{"formula": "Y2ScTiO6", "sg": "I4/m", "xc": "MACE-MPA-0 (machine-learned potential)", "lowest ω_opt(Γ) (< 0 if imaginary) [cm^-1]": -193.1}